{"formula": "monoclinic hafnium oxide", "sg": "No. 14", "case": "Ta in an interstitial position, spin-polarized, total moment 0 μB at charge state +3 and 1 μB at charge state +2", "xc": "DD-r2SCAN", "remark": "the spin is unsure; a lower electronic state was found; such values missed their lab check", "vertical PL energy, conduction band electron captured by the defect at q = +3 [eV]": 1.76, "vertical defect-to-conduction-band transition energy, initial charge +2 [eV]": 3.75}